Calculated properties

| formula | symmetry | case | functional | remark | result |
|---|---|---|---|---|---|
| β-Si3N4(10-10) with 4.5 NH2 and 4.5 NH per nm² | - | etch step (*N)Si(OH)3 + H2O(g) → *NH + Si(OH)4(g) (H2O breaking the last Si-N back bond; once the site has reacted with 2 H2O; the site also has a dative bond to *NH2), 1.32 nm² cell | rev-vdW-DF2//r²SCAN+rVV10 | not checked against measurements | reactant adsorption energy (negative if bound) -0.71 eV; energy of reaction for infinitely separated reactants and products -0.18 eV; final-state energy relative to the separated reactants (products still adsorbed) -1.54 eV; desorption energy of the gas-phase product 1.36 eV |
| TiO$_{2}$(101) (anatase, clean surface) | - | C atom (bonded to 2 O and C) of intact adsorbed acetic acid, coverage 0.86 per nm² | PBEsol ΔSCF on r²SCAN+rVV10 geometries | not checked against measurements; less sure, as electrons probably drifted into a level that the hole pulls down | C 1s CLS vs. the C site with 2 O and one C as bonded neighbors in gas-phase AcOH -0.48 eV |
| amorphous indium zinc oxide with an atomic In:Zn ratio of 5:1 | - | O atom (bonded to 3 In and 1 Zn; 3.56 Å from the defect) at two interstitial H from a split H2 (charge 0; as one H on metal and a hydroxyl; the metals nearest to either H are In at 1.8 Å, Zn at 2.3 Å, Zn at 2.4 Å, In at 2.8 Å and In at 2.8 Å) | LAK on r²SCAN geometries | such values missed their lab check; a learned potential made the glass | NQCC C_Q for ¹⁷O 1.33 MHz |
| Si-terminated MnP-type RhSi(011) surface with one Si atom of its top plane replaced by H | - | axes b < a < c, H sits at the side of the vacancy, whose formation is included | rev-vdW-DF2 | this method missed its lab check on pure metals | energy to substitute H for Si, with H from ½ H$_{2}$(g) and Si returned to Si(s) 1.59 eV; E$_{seg}$ (vs. equivalent site 4.2 Å deep, negative when this site is preferred) -0.99 eV |
| IGZO | - | O knock-on, layered, Ga/Zn-ordered structure, axes b < a < c, bonded to 3 In and 1 Zn, 182-atom cell at 0 K, kicked along [-0.12 -1 0.98], 48° from pointing at a bonded neighbour, on a line that passes 0.6 Å from the Ga atom 4.5 Å ahead, one trajectory after a recoil of 15.7 eV | r²SCAN molecular dynamics | may be off, as a trajectory didn't conserve energy well | potential energy increase ΔU with respect to the ideal lattice after 314.39 fs 9.11 eV; potential energy increase ΔU with respect to the ideal lattice after 468.13 fs 8.52 eV |
| amorphous In-Ga-Zn oxide (In:Ga:Zn = 1:1:2) | - | O atom (neighbours Ga at 1.85 Å (which has 4 O), Zn at 1.99 Å (3 O), Zn at 2.07 Å (3 O), Zn at 2.10 Å (4 O); 2.45 Å from the defect) at an O vacancy (charge 0; the missing O was bonded to 1 Ga and 3 Zn; nearest metals Ga at 1.4 Å, Zn at 1.7 Å, Zn at 1.7 Å, Zn at 2.3 Å and Zn at 3.3 Å) | LAK on r²SCAN geometries | such values missed their lab check; a learned potential made the glass | NQCC C_Q for ¹⁷O -1.85 MHz; quadrupolar asymmetry parameter η$_{Q}$ 0.27 |
| a-SiO$_{2}$ with 2.1 OSiMe3/nm² and 2.1 OH/nm² | - | etch step (*O)3Si(OSi(CH3)3) + HF(g) + HF(g) → (*O)2SiF(OSi(CH3)3) + *OH + HF(g) (HF breaking the Si-O back bond, with a second HF as the proton's relay), at the Si that starts bonded to O at 1.60, O at 1.60, O at 1.66 and O at 1.66 Å, whose 1.66 Å bond breaks, 1.45 nm² cell | HSE06-D3(BJ)//r²SCAN+rVV10 with a CCSD(T) cluster correction | not checked against measurements; one patch of a glass that a learned potential made; one site of one small amorphous model; the reference surface relaxed to a lower form | E$_{coads}$ (both molecules before reaction, negative when bound) -0.87 eV; energy of reaction for infinitely separated reactants and products -0.76 eV; final-state energy relative to the separated reactants (products still adsorbed) -1.25 eV |
| reaction Ir(EtCp)(chd)* → Ir(EtCp)* + chd* on Ir(111) precovered with 5.0 O per nm² | - | 1.61 nm² cell, chd: 1,3-cyclohexadiene | harmonic transition-state theory on r²SCAN+rVV10//rev-vdW-DF2 | the same calculation in rev-vdW-DF2 missed its lab check on clean surfaces' barriers; the path may rise further; any barrier to entering the layer is left out; only an estimate, as no saddle converged; may be too fast, as any rise to the separated fragments isn't counted | log10 of the reactive sticking coefficient at 300 °C, neglecting site blocking by the layer 0.0 |
| O-substituted N dangling bond with two Si back-bonds near the Si$_{3}$N$_{4}$/polar Al$_{0.25}$Ga$_{0.75}$N interfaces | - | 1.8 Å into the amorphous Si3N4 from interface 2, the N face, (000-1), of Al0.25Ga0.75N against Si3N4 | HISS | one site in one model; a metastable level in HSE06; a nearby site is lower; a lower state of another sort isn't counted; the defect moves or rebonds away from this site; the same calculation in HSE06 missed its lab check | E$_{t}$ − E$_{v}$ (-1/-2), Al$_{0.25}$Ga$_{0.75}$N 2.83 eV |
| alpha-aluminum oxide | - | Be atom occupying an Al lattice site, charge +2, spin 3/2, about C3 symmetry, nucleus: O with 3 Al at 1.89 to 2.00 Å, with the most spin, mean of 3 alike | HSE06 | - | ¹⁷O A-tensor eigenvalue of smallest magnitude 20.4 MHz; intermediate-magnitude principal value of the ¹⁷O hyperfine tensor 22.7 MHz; largest-magnitude principal value of the ¹⁷O hyperfine tensor -97.0 MHz; core-polarization contribution to the ¹⁷O isotropic hyperfine coupling constant 34.2 MHz |
| gas-phase silylation Ni(Me-amd)2 + Si2H6 → Ni(Me-amd)(SiH3) + SiH3N(C(CH3)(NCH3))(CH3) | - | Me-amd: N,N'-dimethylacetamidinate | PBE0-D3(BJ)//ωB97X-D3(BJ) | not checked against measurements; spin-contaminated; a far lower saddle may exist | ΔH$_{TS}$ (298 K, singlet, step 1 of 2, vs. separated reactants) 52.4 kJ/mol |
| the first transition state in the aqueous cleavage of the Al-N bond of Al(OH)2(H2O)-NHAl(OH)2(H2O) (a cluster model of AlN) by H3PO4 | - | 3 further explicit waters, etchant at 1 mol/L, a path on which the metal first binds the new group; at this point: Al-O forms | B3LYP-D4/C-PCM | - | magnitude of the unstable-mode frequency 97 cm⁻¹ |
| amorphous gallium zinc oxide with an atomic Ga:Zn ratio of 5:1 | - | O atom (bonded to 2 Ga and 1 Zn at 1.85 to 1.95 Å), defect-free, quenched sample 8 | r²SCAN with semicore states | such values missed their lab check; a learned potential made the glass; the sign means little, as η is near 1 | NQCC C_Q for ¹⁷O -3.42 MHz |
| F-terminated m-ZrO$_{2}$($\bar{1}$11) (18.0 F nm⁻²) | - | reaction Zr(OCH3)4* → Zr vacancy + Zr(OCH3)4(g) at a top Zr atom (originally bonded to 6 F; already out on the surface, 6.4 Å from its lattice site), in a rebuilt form of the surface, 1.33 nm² cell | ωB97M-V//r²SCAN+rVV10 | not checked against measurements; includes a rearrangement of the surface; the surface has many rebuilt forms, and lower ones may exist; the surface is metastable, as it has a lower form | desorption energy of the volatile etch product 3.99 eV |
| β-gallium(III) oxide | - | Si atom occupying a Ga lattice site complexed with a C atom occupying an O lattice site, charge -1, at a 4-fold site of O and a 4-fold site of Ga, Cs symmetry, atom: the defect's C, with 1 Si and 3 Ga as neighbours | r2SCAN | - | single-atom spring constant k$_{max}$ along the stiffest direction with all other atoms clamped 38.2 eV/Å²; second-largest eigenvalue of the single-atom Hessian (all other atoms frozen) 20.9 eV/Å²; on-site IFC (softest axis, other atoms fixed) 17.2 eV/Å² |
| Rh | Fm-3m | in tension along [221], other stresses relaxed | r2SCAN | past the first instability in r2SCAN | transverse strain along [1$\bar{1}$0] at 8.8% tensile strain -1.0 %; transverse strain along [1$\bar{1}$0] at 10% tensile strain -1.2 %; transverse strain along [1$\bar{1}$0] at 11.2% tensile strain -1.3 %; transverse strain along [1$\bar{1}$0] at 12.5% tensile strain -1.4 % |
| IrH(PF$_{3}$)$_{4}$ dissociation into IrH(PF$_{3}$)$_{3}$ and PF$_{3}$ on the Si-terminated (011) surface of IrSi (lattice axes b < a < c) | - | - | RPBE//rev-vdW-DF2 | the reactant is unbound in this method, so this means little | activation barrier relative to the adsorbed reactant 0.43 eV |
| indium(III) phosphide | - | interstitial H complexed with a Si atom occupying an In lattice site, charge +1, spin 1/2, about C3v symmetry | HSE06 | this charge is never the stable one | integrated spin density summed over all H sites 0.15 electrons; integrated spin density summed over all In sites 0.10 electrons; integrated spin density summed over all P sites 0.51 electrons; integrated spin density summed over all Si sites 0.25 electrons |
| V_O near the SiO$_{2}$/4H-SiC(1$\bar{1}$00) interface | - | 0.4 Å into the amorphous SiO2 from interface 1, at a site bonded to 2 Si | TASK | one site in one model; the same calculation in HSE06 missed its lab check | effective electron correlation energy, U_eff, of the defect in charge state +1 -0.38 eV |
| amorphous indium zinc oxide with an atomic In:Zn ratio of 1:5 | - | H atom (neighbours Zn at 1.61 Å (which has 3 O), Zn at 1.68 Å (3 O), Zn at 2.13 Å (5 O); nearest O at 2.50 and 2.54 Å) at an O vacancy with one H 4.0 Å away (charge -1; as H on metal; the missing O was bonded to 4 Zn; the metals nearest to the vacant site are In at 1.9 Å, Zn at 2.0 Å, Zn at 2.0 Å, Zn at 2.0 Å and In at 3.2 Å) | LAK on r²SCAN geometries | such values missed their lab check, which had only other elements; a learned potential made the glass; it may ionize in a larger cell; metals trap two of the electrons, and in HSE06 such forms are almost never as stable as charge +1 | C_Q(²H) 0.090 MHz; quadrupolar asymmetry parameter η$_{Q}$ 0.28 |
| a-InGaZnO (In:Ga:Zn = 1:3:2) | - | O atom (bonded to 1 In, 1 Ga and 1 Zn; 2.73 Å from the defect) at an O vacancy with one H 2.1 Å away (charge -1; as H on metal; the missing O was bonded to 1 In, 1 Ga and 1 Zn; the metals nearest to the vacant site are Zn at 1.5 Å, Ga at 1.6 Å, In at 2.4 Å, Ga at 3.1 Å and Zn at 3.3 Å) | r2SCAN | not checked against measurements; a learned potential made the glass; the structure isn't a minimum in HSE06; metals trap two of the electrons, and in HSE06 such forms are almost never as stable as charge +1; without the cell's charged background, about 0.2 eV higher per unit of positive charge; with the core hole its sign may differ | initial-state chemical shift of the O 1s binding energy from its mean in the defect-free film -0.07 eV; defect-induced initial-state shift in the O 1s binding energy of the same atom 0.01 eV |
| Ni(CO)$_{3}$_ad on the NiAl(110) facet terminated by both Al and Ni in the presence of 12.8 preadsorbed aluminum atoms per nm² | - | 0.94 nm² cell | RPBE//rev-vdW-DF2 | the same calculation in rev-vdW-DF2 missed its lab check on clean surfaces; the surface itself rearranges | reaction energy to form it from solid nickel and gaseous CH$_{4}$, H$_{2}$O and H$_{2}$ 6.18 eV; adsorption energy penalty vs. the clean surface (positive = weaker binding) 0.65 eV |
| gas-phase reaction MoH2Cp2 + Si(OOH)(OSiH3)3 → MoH(OOSi(OSiH3)3)Cp2 + H2 | - | second reactant: a molecular model of a hydroperoxide; surface modeled: silica | r²SCAN-D4//ωB97X-D3(BJ) | not checked against measurements | Δ$_{r}$H(298 K) -56.2 kJ/mol |
| cubic TiRu | Pm$\bar{3}$m, #221 | Mg dissolved, rich limits set by the pure elements or spontaneous vacancies, ignoring other compounds | PBEsol on r²SCAN geometries | the same calculation in r2SCAN missed its lab check; this route is in doubt | activation energy for Ru-vacancy-mediated diffusion at equilibrium under Ru-rich conditions, referenced to the most stable site 9.50 eV; activation energy for Ru-vacancy-mediated diffusion at equilibrium under Ti-rich conditions, referenced to the most stable site 5.30 eV |
| SiH$_{3}$N(CH$_{3}$)$_{2}$* → SiH$_{2}$N(CH$_{3}$)$_{2}$* + H* over Si-terminated NiSi$_{2}$(111) in the presence of 7.8 CO per nm² | - | 1.15 nm² cell | rev-vdW-DF2 | the layer has a lower arrangement that the search missed; the layer is metastable | Si-H bond length in the transition state (breaking bond) 1.90 Å; imaginary frequency of the transition state (magnitude, rigid slab) 587 cm⁻¹; Q$_{ads}$^TS (Bader, net) -0.06 e; ZPE(TS) − ZPE(reactant state) -0.03 eV |
| TiN(111) covered by 2/3 ML O + 1/3 ML OH, both on the N sites that continue the bulk lattice | - | Si atom (in Cl5Si2; bonded to 2 Cl and Si, and to O of the surface) of the adsorbed product of the step O-H* + Si2Cl6 → O-Si(SiCl3)Cl2* + HCl (SiCl3 = trichlorosilyl), coverage 1.08 per nm² | r²SCAN+rVV10 | an idealized termination; the product may have lower forms | length of the Si–Cl bond 2.04 Å; r(Si-Si) 2.36 Å; distance from adsorbate Si to the bonded surface O atom 1.64 Å; Δz above the uppermost heavy atom of the adsorbate-free surface 1.8 Å |
| one Pd atom filling a monovacancy 2.2 Å beneath the W(110) surface | - | - | rev-vdW-DF2 | this method missed its lab check on pure metals | Pd_W defect formation energy with chemical potentials from solid Pd and solid W 1.12 eV; E$_{seg}$ (vs. equivalent site 4.4 Å deep, negative when this site is preferred) -0.08 eV |
| germanium | - | Bi at a substitutional site complexed with B at a substitutional site, at the measured lattice, charge 0, C3v symmetry, local vibrational mode: the 2nd highest of 2 | RPBE | - | harmonic vibrational frequency (64-site supercell, single k-point) 484 cm⁻¹ |
| monoclinic HfO2 | P21/c | S on O's site next to interstitial F, in its lowest form at each charge | HSE06 | it may have changed its form; not checked against measurements | change in defect formation energy at +2% biaxial strain in the (001) plane for charge state +1, with the Fermi level at the VBM -357 meV |
| tetragonal molybdenum disilicide | I4/mmm, #139 | Bi diffusion via vacancies, on Si's site, paired with a vacancy of Si, rich limits set by the pure elements or spontaneous vacancies, ignoring other compounds | optB86b-vdW on r²SCAN geometries | the same calculation in r2SCAN missed its lab check; may not be converged with the cell's size; diffusion in real samples may be far faster | Mo-rich activation energy for diffusion via equilibrium vacancies 1.46 eV; Si-rich activation energy for diffusion via equilibrium vacancies 2.15 eV |
| splitting of adsorbed Al(CH$_{3}$CH(CH$_{2}$)CH$_{3}$)F$_{2}$ into surface-bound Al(CH$_{3}$CH(CH$_{2}$)CH$_{3}$)F and one fluorine adatom on the Al/Ru-terminated (110) face of RuAl | - | - | harmonic transition-state theory on RPBE//rev-vdW-DF2 | - | 200 °C forward rate constant, log10(k/s⁻¹) 6.4; 300 °C forward rate constant, log10(k/s⁻¹) 7.6; 400 °C forward rate constant, log10(k/s⁻¹) 8.5; log10 of the reaction probability per incident gas molecule at 300 °C -4.7 |
| vapor-phase conversion of TaH$_{3}$F$_{2}$ and SiH$_{4}$ into TaH$_{4}$F and SiH$_{3}$F by exchange of ligands | - | - | r²SCAN-D4//ωB97X-D3(BJ) | not checked against measurements | Δ$_{r}$H(298 K) 118.7 kJ/mol |